crystal  symmetry  system  theory  remark  result
α-cristobalite SiO2(101) with 4.9 single silanols per nm²  -  band of the bend of OH bonded to Si (one mode per cell) at the reacting site after the step O-H* + Ir(EtCp)(cod) → O-Ir(cod)* + EtCpH (cod = 1,5-cyclooctadiene), 1.6 nm² cell  DFT (PBEsol)  not checked against measurements; another conformer than in r2SCAN+rVV10; the product may have lower forms; rough, from few k-points  sum of the two in-plane components of the infrared intensity per cell 4.6 km/mol
a-In–Ga–Zn–O with cation ratio In:Ga:Zn = 1:3:6  -  In atom (bonded to 5 O; 3.26 Å from the defect) at an O vacancy (charge +2; the missing O was bonded to 2 Ga and 1 Zn; nearest metals Ga at 1.8 Å, Zn at 1.9 Å, Ga at 2.7 Å, In at 3.1 Å and Zn at 3.1 Å)  HSE06 on r2SCAN geometries  such values missed their lab check, which had only other elements; a learned potential made the glass  ¹¹⁵In quadrupolar coupling constant C_Q -181 MHz
wurtzite GaN  P63mc  interstitial Au, charge 0, spin 1/2, about C1 symmetry, nucleus: Ga with 4 N at 1.93 to 1.96 Å, 3.46 Å from the atom with the most spin  PBEsol on HSE06 geometries  -  nuclear quadrupole coupling constant (NQCC) of gallium-69 8.33 MHz; net spin within the atom's Voronoi cell 0.013 electrons
Zn(C2H5)2Cl* → Zn(C2H5)2* + Cl* on W(110)  -  -  rev-vdW-DF2  this method missed its lab check; a bond is so stretched that an adsorbate may be little more than its pieces; no saddle, as the path falls straight to the products; the top lies below the separated reactants or products  peak energy of the proposed reaction pathway with respect to the adsorbed reactant -0.04 eV
HfO2 in the polar orthorhombic Pca2₁ phase with La on 12.5% of the cation sublattice, layered by filling adjacent cation planes ⊥ b in turn, and charge-compensating vacancies on 3.12% of O sites  -  stress-free Hf28La4O62 supercell, uniform polarization switching with interchange of the polar and nonpolar layers  DFT (PBEsol)  not checked against measurements  ΔEsw (switching barrier) 56.5 meV per formula unit; total energy change on polarization reversal with the dopant configuration frozen 29.7 meV per formula unit; Ps along c (ΔP/2) 40.3 μC cm⁻²
hydroxyl-covered monoclinic ZrO2(-111) with a bridging OH density of 4.5 × 10¹⁴ cm⁻²  -  surface Zr atom (bonded to 6 O, and to N of the adsorbate; 1.5 Å below the adsorbate-free surface's top heavy atom) beside intact adsorbed NMe3, areal coverage of 0.75 per square nanometer  r2SCAN on r2SCAN+rVV10 geometries  -  ground-state Bader charge of Zr 2.65 e; Q_Bader of Zr (final state, incl. core-hole charge) 2.69 e
gaseous WF4(NH2)  -  name: amidotetrafluorotungsten  G0W0@ωB97X-D3(BJ)//ωB97X-D3(BJ)  not checked against measurements  binding energy of occupied level 13, counted from the highest, with levels of like energy grouped 27.9 eV; binding energy of occupied level 14, counted from the highest, with levels of like energy grouped 35.7 eV; binding energy of occupied level 15, counted from the highest, with levels of like energy grouped 36.5 eV; binding energy of occupied level 16, counted from the highest, with levels of like energy grouped 37.3 eV
bare Cu(110) slab  -  surface Cu atom (bonded to 7 Cu, and to Al of the adsorbate; level with the adsorbate-free surface's top heavy atom; one of 2 alike) beside the adsorbed product of the step AlMe3 → AlMe2* + Me*, areal coverage of 0.93 per square nanometer  r2SCAN on r2SCAN+rVV10 geometries  the product may have lower forms  ground-state Bader charge of Cu 0.00 e; Q_Bader of Cu (final state, incl. core-hole charge) 0.49 e; full span of initial-state Cu 2p3/2 XPS shifts within the set of like atoms (highest − lowest) 0.12 eV